Simulation summary

Q: What does HSE06+D3(BJ) give for monoclinic ordered WSe₁.₅Te₀.₅ in No. 10?
A: The calculated band gap Eg is 1.28 eV.

Q: What does r²SCAN-L give for rutile WO2 in P42/mnm?
A: The calculated band gap Eg is 0.00 eV.

Q: What does HSE give for the (001) surface of Ti2W2C3 in C2/m (5.1 Å film)?
A: The calculated band gap Eg is 0.00 eV.

Task: estimate the BLYP result for monoclinic ordered In₂Te₀.₅S₀.₅ in No. 12.
Answer: calculated band gap Eg 0.00 eV

Task: estimate the GGA-PBEsol result for a (001) film of MgPd2As (about 8 Å thick (on the ordered crystal's own axes), with Zn for the outermost Mg).
Answer: calculated band gap Eg 0.00 eV

Q: What does r²SCAN+D3(BJ)+SOC give for the (101) surface of tetragonal Ca₃La₄ intermetallic in No. 139 (7.4 Å film)?
A: The calculated band gap Eg is 0.00 eV.

Q: What does LDA give for orthorhombic barium strontium magnesium arsenide BaSrMgAs₂ in No. 36?
A: The calculated band gap Eg is 0.89 eV.

Q: What does LDA give for the (010) surface of monoclinic lanthanum bismuth selenide La₆BiSe₅ in No. 12 (6.5 Å film)?
A: The calculated band gap Eg is 0.00 eV.